First-principles data

With r²SCAN, we obtain for Y9Ni2As5Se4 in R-3m a net moment of 0.00 μB per atom.

Calculations on triclinic Y4Zr3O12 in P1, triclinic with r²SCAN yield a net moment of 0.00 μB per atom.

Calculations on MnFeSe2 in Pccm with r2SCAN+rVV10 yield a net moment of 0.00 μB per atom.

Calculations on tetragonal CsCuZnSe2 in I-4m2, tetragonal with HSE06 yield a net moment of 0.00 μB per atom.

Calculations on Li2AlMoO4 in P2/c with r2SCAN+U yield a net moment of 0.00 μB per atom.

With r²SCAN, we obtain for tetragonal Ca2EuSbN in P4/mmm, tetragonal a net moment of 1.39 μB per atom.

Calculations on monoclinic MnRh3Si2 in P2_1/m, monoclinic with r²SCAN yield a net moment of 0.00 μB per atom.

Calculations on hexagonal LuCuAl in P-62m, hexagonal with r²SCAN yield a net moment of 0.00 μB per atom.